compound & symmetry & functional & calculated smallest direct gap [eV] \\
\hline
C$_{5}$H$_{8}$Cl$_{8}$V$_{2}$O$_{5}$ & P2$_{1}$/c, no. 14 & HSE06+D3(BJ) & 2.098 \\